Computed values

Task: estimate the transition-state theory on optB88-vdW//r2SCAN+rVV10 result for the reaction O-[C3H9Si]* + InMe3 → O-InMe2* + [C3H9Si]Me (InMe3 = trimethylindium) at a full inhibitor layer of (dimethylamino)trimethylsilane (bound by SiMe3(NMe2) + H* → SiC3H9* + C2H7N; 2.8 per nm²), less one molecule per cell, on a-SiO₂ (4.1 OH/nm²) (1.45 nm² periodic slab, gas held at 10 Pa) (remark: not checked against measurements; one patch of a glass that a learned potential made; the slab has a lower form; with estimated vibrations).
Answer: log10 of the net rate per site in s⁻¹ at 150 °C, ignoring competing reactions -19.8, log10 of the net rate per site in s⁻¹ at 250 °C, ignoring competing reactions -16.4 and log10 of the net rate per site in s⁻¹ at 350 °C, ignoring competing reactions -14.1